Calculated properties

Calculations on BiTeCl (space group P63mc) (+2% biaxial strain in the (0001) plane) with revPBE+D3(BJ) yield a volume of 32.0 Å³/atom. With GFN1-xTB (tight binding), we obtain for AlB3N4 (space group Imm2) (at 2 GPa) a volume of 10.2 Å³/atom.